Simulation summary

At the r²SCAN level, Li2Ag2ZnF6 (space group No. 12) shows an Ag 4d PDOS per atom integrated over occupied states of 9.9, a centroid of the occupied Ag 4d PDOS (E_VBM = 0) of -1.05 eV, a Zn 3d PDOS per atom integrated over occupied states of 10, a centroid of the occupied Zn 3d PDOS (E_VBM = 0) of -3.83 eV, a F 2p PDOS per atom integrated over occupied states of 5.8 and a centroid of the occupied F 2p PDOS (E_VBM = 0) of -3.45 eV.

According to r²SCAN, Pr3Ni2Ga2 (space group Pbcm) has a Ga 4p PDOS per atom integrated over occupied states of 2.4 and an EF-referenced center of mass of the occupied Ga 4p partial DOS of -1.95 eV.

At the r²SCAN level, Y3IrPt2In3 (space group No. 189) shows an In 5s PDOS per atom integrated over occupied states of 1.1, an EF-referenced center of mass of the occupied In 5s partial DOS of -6.02 eV, an In 5p PDOS per atom integrated over occupied states of 2.2 and an EF-referenced center of mass of the occupied In 5p partial DOS of -2.84 eV.

At the r2SCAN+rVV10 level, C7H12INO (space group No. 2) shows a N 2p PDOS per atom integrated over occupied states of 3.7, a centroid of the occupied N 2p PDOS (E_VBM = 0) of -4.61 eV, an I 5p PDOS per atom integrated over occupied states of 5.1 and a centroid of the occupied I 5p PDOS (E_VBM = 0) of -0.85 eV.

According to r²SCAN, Sr2PtGa2 (space group No. 12) has a Pt 5d PDOS per atom integrated over occupied states of 9.2, an EF-referenced center of mass of the occupied Pt 5d partial DOS of -3.15 eV, a Ga 4s PDOS per atom integrated over occupied states of 1.5, an EF-referenced center of mass of the occupied Ga 4s partial DOS of -6.10 eV, a Ga 4p PDOS per atom integrated over occupied states of 2.6 and an EF-referenced center of mass of the occupied Ga 4p partial DOS of -1.92 eV.

At the r2SCAN+rVV10 level, Cs3OsCl7 (space group P4/mbm) shows a Cs 5p PDOS per atom integrated over occupied states of 6.0, a centroid of the occupied Cs 5p PDOS (E_VBM = 0) of -7.44 eV, an Os 5d PDOS per atom integrated over occupied states of 6.0, a centroid of the occupied Os 5d PDOS (E_VBM = 0) of -3.54 eV, a Cl 3p PDOS per atom integrated over occupied states of 5.5 and a centroid of the occupied Cl 3p PDOS (E_VBM = 0) of -2.90 eV.

According to r²SCAN, AmCm3Zr4O14 (space group R-3m) has an occupation number n_5f per Cm atom of 7.1, a mean energy of filled Cm 5f states referenced to the top of the valence band of -2.19 eV, a Zr 4d PDOS per atom integrated over occupied states of 1.7, a centroid of the occupied Zr 4d PDOS (E_VBM = 0) of -4.82 eV, an O 2p PDOS per atom integrated over occupied states of 4.9 and a centroid of the occupied O 2p PDOS (E_VBM = 0) of -3.82 eV.

According to r2SCAN+rVV10, Rb4Cu2BiAs (space group Amm2) has a Bi 6p PDOS per atom integrated over occupied states of 4.5, a centroid of the occupied Bi 6p PDOS (E_VBM = 0) of -1.24 eV, an As 4s PDOS per atom integrated over occupied states of 1.8, a centroid of the occupied As 4s PDOS (E_VBM = 0) of -9.88 eV, an As 4p PDOS per atom integrated over occupied states of 4.6 and a centroid of the occupied As 4p PDOS (E_VBM = 0) of -1.57 eV.

At the r²SCAN level, La4AuSn8 (space group No. 25) shows a Sn 5s PDOS per atom integrated over occupied states of 1.4, an EF-referenced center of mass of the occupied Sn 5s partial DOS of -7.04 eV, a Sn 5p PDOS per atom integrated over occupied states of 2.7 and an EF-referenced center of mass of the occupied Sn 5p partial DOS of -2.24 eV.

At the r2SCAN+U level, MgPaPuO6 (space group No. 163) shows a Pu 5f PDOS per atom integrated over occupied states of 4.6, a centroid of the occupied Pu 5f PDOS (E_VBM = 0) of -1.68 eV, an O 2p PDOS per atom integrated over occupied states of 4.7 and a centroid of the occupied O 2p PDOS (E_VBM = 0) of -2.28 eV.

According to r²SCAN, V2Cr13 (space group P-1) has a V 3d PDOS per atom integrated over occupied states of 3.9, an EF-referenced center of mass of the occupied V 3d partial DOS of -1.37 eV, a Cr 3d PDOS per atom integrated over occupied states of 5.1 and an EF-referenced center of mass of the occupied Cr 3d partial DOS of -1.94 eV.

According to r²SCAN, CuTi2O2(PO4)2 (space group No. 14) has an O 2p PDOS per atom integrated over occupied states of 5.0 and a centroid of the occupied O 2p PDOS (E_VBM = 0) of -3.57 eV.

At the r2SCAN+rVV10 level, C3H9B3Cl9N3Si3 (space group R3c) shows a N 2p PDOS per atom integrated over occupied states of 4.2, a centroid of the occupied N 2p PDOS (E_VBM = 0) of -3.44 eV, a H 1s PDOS per atom integrated over occupied states of 0.7, a centroid of the occupied H 1s PDOS (E_VBM = 0) of -5.45 eV, a Cl 3p PDOS per atom integrated over occupied states of 5.4 and a centroid of the occupied Cl 3p PDOS (E_VBM = 0) of -2.34 eV.

According to r²SCAN, Tm2Al3Si2 (space group No. 12) has a Tm 5d PDOS per atom integrated over occupied states of 2.5, an EF-referenced center of mass of the occupied Tm 5d partial DOS of -2.63 eV, an Al 3p PDOS per atom integrated over occupied states of 2.0, an EF-referenced center of mass of the occupied Al 3p partial DOS of -3.86 eV, a Si 3p PDOS per atom integrated over occupied states of 2.9 and an EF-referenced center of mass of the occupied Si 3p partial DOS of -3.73 eV.

At the r2SCAN+U level, CsUF6 (space group No. 148) shows a F 2p PDOS per atom integrated over occupied states of 5.4 and a centroid of the occupied F 2p PDOS (E_VBM = 0) of -3.45 eV.

At the r²SCAN level, Mg2Cu2Al3 (space group No. 12) shows a Cu 3d PDOS per atom integrated over occupied states of 9.7, an EF-referenced center of mass of the occupied Cu 3d partial DOS of -4.13 eV, an Al 3p PDOS per atom integrated over occupied states of 2.8 and an EF-referenced center of mass of the occupied Al 3p partial DOS of -3.64 eV.

According to r²SCAN, Nowotny chimney-ladder Rh17Ge22 has a Rh 4d PDOS per atom integrated over occupied states of 8.4, an EF-referenced center of mass of the occupied Rh 4d partial DOS of -3.54 eV, a Ge 4s PDOS per atom integrated over occupied states of 1.5, an EF-referenced center of mass of the occupied Ge 4s partial DOS of -9.25 eV, a Ge 4p PDOS per atom integrated over occupied states of 2.5 and an EF-referenced center of mass of the occupied Ge 4p partial DOS of -4.15 eV.

According to r²SCAN, YNiSi3 (space group No. 65) has an Y 4d PDOS per atom integrated over occupied states of 2.3, an EF-referenced center of mass of the occupied Y 4d partial DOS of -2.95 eV, a Ni 3d PDOS per atom integrated over occupied states of 8.9, an EF-referenced center of mass of the occupied Ni 3d partial DOS of -2.87 eV, a Si 3p PDOS per atom integrated over occupied states of 2.9 and an EF-referenced center of mass of the occupied Si 3p partial DOS of -3.86 eV.

At the r²SCAN level, GaHf5S8 (space group No. 12) shows a Ga 4s PDOS per atom integrated over occupied states of 1.9, an EF-referenced center of mass of the occupied Ga 4s partial DOS of -5.49 eV, a Ga 4p PDOS per atom integrated over occupied states of 0.9, a Hf 5d PDOS per atom integrated over occupied states of 2.9, a S 3p PDOS per atom integrated over occupied states of 4.6 and an EF-referenced center of mass of the occupied S 3p partial DOS of -4.60 eV.

At the r2SCAN+rVV10 level, C15H13ClN2S (space group No. 2) shows a C 2p PDOS per atom integrated over occupied states of 2.8, a centroid of the occupied C 2p PDOS (E_VBM = 0) of -5.22 eV, a H 1s PDOS per atom integrated over occupied states of 0.7, a centroid of the occupied H 1s PDOS (E_VBM = 0) of -5.94 eV, a N 2p PDOS per atom integrated over occupied states of 3.3 and a centroid of the occupied N 2p PDOS (E_VBM = 0) of -4.92 eV.

According to r²SCAN, SrRh2Ga2 (space group I4/mmm) has a Rh 4d PDOS per atom integrated over occupied states of 8.5, an EF-referenced center of mass of the occupied Rh 4d partial DOS of -2.47 eV, a Ga 4s PDOS per atom integrated over occupied states of 1.3, an EF-referenced center of mass of the occupied Ga 4s partial DOS of -6.85 eV, a Ga 4p PDOS per atom integrated over occupied states of 2.2 and an EF-referenced center of mass of the occupied Ga 4p partial DOS of -2.84 eV.

According to r2SCAN+U, YCu2F6 (space group C2/m) has an Y 4d PDOS per atom integrated over occupied states of 0.9, an EF-referenced center of mass of the occupied Y 4d partial DOS of -6.76 eV, a Cu 3d PDOS per atom integrated over occupied states of 9.5, an EF-referenced center of mass of the occupied Cu 3d partial DOS of -3.00 eV, a F 2p PDOS per atom integrated over occupied states of 5.7 and an EF-referenced center of mass of the occupied F 2p partial DOS of -6.02 eV.

According to r2SCAN+U, TlGaUCl6 (space group No. 163) has a U 6d PDOS per atom integrated over occupied states of 2.1, a U 5f PDOS per atom integrated over occupied states of 2.7, a centroid of the occupied U 5f PDOS (E_VBM = 0) of -1.13 eV, a Cl 3p PDOS per atom integrated over occupied states of 5.3 and a centroid of the occupied Cl 3p PDOS (E_VBM = 0) of -2.85 eV.

At the r²SCAN level, La3ZnAl (space group Cmcm) shows an Al 3p PDOS per atom integrated over occupied states of 2.1 and an EF-referenced center of mass of the occupied Al 3p partial DOS of -1.39 eV.

At the r²SCAN level, MnFe2InC (space group No. 12) shows an In 5p PDOS per atom integrated over occupied states of 2.6, an EF-referenced center of mass of the occupied In 5p partial DOS of -3.50 eV, a C 2p PDOS per atom integrated over occupied states of 3.6 and an EF-referenced center of mass of the occupied C 2p partial DOS of -4.86 eV.

At the r²SCAN level, La5Cu4GaAl15 (space group No. 107) shows a Ga 4s PDOS per atom integrated over occupied states of 1.0, an EF-referenced center of mass of the occupied Ga 4s partial DOS of -7.45 eV, a Ga 4p PDOS per atom integrated over occupied states of 2.3, an EF-referenced center of mass of the occupied Ga 4p partial DOS of -3.38 eV, an Al 3p PDOS per atom integrated over occupied states of 2.2 and an EF-referenced center of mass of the occupied Al 3p partial DOS of -3.11 eV.

At the r²SCAN level, Ta3WCr8 (space group P3m1) shows a Ta 5d PDOS per atom integrated over occupied states of 3.9, an EF-referenced center of mass of the occupied Ta 5d partial DOS of -2.55 eV, a W 5d PDOS per atom integrated over occupied states of 4.9, an EF-referenced center of mass of the occupied W 5d partial DOS of -2.73 eV, a Cr 3d PDOS per atom integrated over occupied states of 5.2 and an EF-referenced center of mass of the occupied Cr 3d partial DOS of -2.20 eV.

At the r2SCAN+U level, Mn5Ti(PO4)6 (space group No. 1) shows an O 2p PDOS per atom integrated over occupied states of 5.1 and a centroid of the occupied O 2p PDOS (E_VBM = 0) of -3.79 eV.

According to r²SCAN, YSc2MgN (space group No. 123) has an Y 4d PDOS per atom integrated over occupied states of 2.3, an EF-referenced center of mass of the occupied Y 4d partial DOS of -1.49 eV, a Sc 3d PDOS per atom integrated over occupied states of 1.8, an EF-referenced center of mass of the occupied Sc 3d partial DOS of -1.51 eV, a N 2p PDOS per atom integrated over occupied states of 4.3 and an EF-referenced center of mass of the occupied N 2p partial DOS of -3.95 eV.

According to r2SCAN+rVV10, YPaS4 (space group No. 12) has an Y 4d PDOS per atom integrated over occupied states of 1.7, a Pa 6d PDOS per atom integrated over occupied states of 2.7, a Pa 5f PDOS per atom integrated over occupied states of 1.6, a centroid of the occupied Pa 5f PDOS (E_VBM = 0) of -1.34 eV, a S 3p PDOS per atom integrated over occupied states of 4.5 and a centroid of the occupied S 3p PDOS (E_VBM = 0) of -1.88 eV.

At the r2SCAN+rVV10 level, C24H10F10Hg (space group No. 2) shows a F 2p PDOS per atom integrated over occupied states of 5.3 and a centroid of the occupied F 2p PDOS (E_VBM = 0) of -6.35 eV.

At the r²SCAN level, LaGaSi (space group No. 109) shows a La 5d PDOS per atom integrated over occupied states of 2.2, an EF-referenced center of mass of the occupied La 5d partial DOS of -2.34 eV, a La 4f PDOS per atom integrated over occupied states of 0.1, an EF-referenced center of mass of the occupied La 4f partial DOS of -1.98 eV, a Ga 4s PDOS per atom integrated over occupied states of 1.0 and an EF-referenced center of mass of the occupied Ga 4s partial DOS of -7.52 eV.